Calculations on Na₂PbSnCl₆ (R3, rhombohedral) with DFT (LDA) yield an average volume per atom of 26 Å³/atom.

Calculations on ordered SrMgSi₀.₇₅Ge₀.₂₅ (Pm, monoclinic) with DFT (r2SCAN) yield a mean separation ⟨d⟩ between silicon and its 9 closest neighbors of 3.102 Å and a mean separation ⟨d⟩ between germanium and its 9 closest neighbors of 3.108 Å.

Calculations on BaZnAsH (P3m1, trigonal) (keeping the BaZnPH lattice) with hybrid DFT (HSE06) yield a computed bandgap energy of 2.0 eV.

With PET-MAD-S 1.6+D3(BJ) (machine-learned potential), we obtain for SrSc₂S₄ (I422, tetragonal) (remark: without LO-TO splitting) a highest Γ-point phonon frequency of 402 cm⁻¹.

With DFT (LDA), we obtain for corundum vanadium trioxide a DOS near E_F (about ±0.2 eV) of 0.745 states/eV per atom, a spin polarization ratio near the Fermi energy of -6.49 % and a maximum local spin moment of 0.645 μ_B. When it is measured, the ordered moment is 1.2 μB (for V).

Calculations on Zr₃NbPd₈ (C2/m, monoclinic) with PET-MAD-S 1.6 (machine-learned potential) yield an average volume per atom of 17 Å³/atom.

With MACE-MPA-0 (machine-learned potential), we obtain for Ru4CoNi5 (P2/m) a shear sound speed (polycrystalline) of 3.536 km/s and an elastic Debye temperature θ_D of 506.9 K.

Calculations on YScIn₂N₄ (R3̄m, rhombohedral) (uniaxial strain ε = +0.8% along [0001]) with DFT (PBEsol) yield a mean lateral strain ε_lat of -0.165 %.

Calculations on Bi₃SbIn₄O₁₂ (Pm, monoclinic) with DFT (PBEsol) yield a one-third of the trace of the high-frequency dielectric tensor of 6.412 and a n_avg (long-wavelength limit, mean over directions) of 2.532.

With r2SCAN+SOC, we obtain for Sc₄Ir₂Pt (R3̄m, rhombohedral) a DOS near E_F (about ±0.2 eV) of 0.540 states/eV per atom.

Calculations on ordered CsSbS₀.₅Se₁.₅ (P1, triclinic) with hybrid DFT (HSE06) yield a volumetric mass density of 3.928 g/cm³, a mean NN distance of 2.792 Å, a unit-cell edge length a of 7.152 Å, a lattice parameter b of 7.230 Å, a c lattice constant of 7.356 Å and a mean separation ⟨d⟩ between cesium and its 6 closest neighbors of 3.696 Å.

With PET-MAD-S 1.6 (machine-learned potential), we obtain for FrRbAg₂Te₂ (P3̄m1, trigonal) (remark: without LO-TO splitting) a highest Γ-point phonon frequency of 126 cm⁻¹.

Calculations on CaNiC (P4₂/mmc, tetragonal) (keeping the CaNiN lattice) with hybrid DFT (HSE06) yield a DOS near E_F (about ±0.2 eV) of 0.287 states/eV per atom, a spin polarization ratio near the Fermi energy of 1.79 % and a maximum local spin moment of 0.106 μ_B.

With DFT (PBEsol), we obtain for BeZn₃STe₃ (R3m, rhombohedral) a formation energy from the elements of -0.5 eV atom⁻¹.

Calculations on ordered Rb₂Se₀.₅Te₀.₅ (R3̄m, rhombohedral) (biaxial ε_∥ = -3.6%, (112̄0) plane) with DFT (PBEsol) yield a lowest zone-center optical phonon frequency (negative if imaginary) of 32.83 cm⁻¹, a one-third of the trace of the high-frequency dielectric tensor of 3.515 and a n_avg (long-wavelength limit, mean over directions) of 1.875.

With DFT (PBEsol), we obtain for ordered Mg₀.₂₅Zn₀.₅Cd₀.₂₅S₀.₇₅Se₀.₂₅ (Cm, monoclinic) a formation energy from the elements of -0.9 eV atom⁻¹.